DFT results

Formula & Case & Theory & Remark & Oxygen character of the conduction band edge [%] & Minority-minus-majority spin splitting of the conduction band minimum (CBM) [eV] \\
\hline
InAlP2 (P-4m2) with O on 6.25% of the P sites (1.4×10²¹ cm⁻³) & ordered alloy, periodic array of neutral dopants, at the undoped r2SCAN lattice, no spin-orbit coupling & HSE06 on r2SCAN geometries & not checked against measurements & 0.5 & 0.038 \\